cubic titanium monochloride (TiCl) (space group No. 225) by r2SCAN → largest atomic moment 1.90 μB, magnetisation 0.00 T, size of the spin polarisation at Fermi level 0.00 %, lead of parallel spins over the best other order -367.2 meV per magnetic atom
trigonal PbIr₂O₆ (space group No. 162) by r2SCAN → largest atomic moment 0.43 μB, magnetisation 0.19 T, size of the spin polarisation at Fermi level 67 %, lead of parallel spins over the best other order 5 meV per magnetic atom